DFT results

We ran ωB97X-D3(BJ) on the reactant complex of the gas-phase oxidative addition Ru(cod)(CO)2 + H2O → RuH(cod)(OH)(CO)2 (singlet; cod: 1,5-cyclooctadiene) and found that its scissile O–H bond distance is 0.97 angstrom, its MBO(O–H) for the bond broken during the reaction is 0.97, its r_Ru–O (bond formed during the reaction) is 2.41 angstrom, its Mayer bond order for the ruthenium–oxygen bond established in the course of the reaction is 0.24, its r_Ru–H (bond formed during the reaction) is 2.81 angstrom and its Mayer bond order for the ruthenium–hydrogen bond established in the course of the reaction is 0.00.